α-cristobalite SiO2(101) surface with 4.9 single silanol groups per nm², S atom (in C2H6OSSb; bonded to H and Sb) of the adsorbed product of the step O-Sb(OEt)2* + H2S → O-Sb(OEt)(SH)* + EtOH (earlier: Sb(OEt)3 binds at O-H and loses OEt as EtOH), areal coverage of 0.61 per square nanometer; r²SCAN ΔSCF on r²SCAN+rVV10 geometries (remark: not checked against measurements; the product may have lower forms); S 2p3/2 initial-state shift vs. S bound to 2 H in H2S(g) 0.05 eV